Simulation summary

1. tetragonal Pd9AgBi2 (space group P4/mmm): BLYP density of states N(E) averaged over approximately EF ± 0.4 eV 0.642 states/eV per atom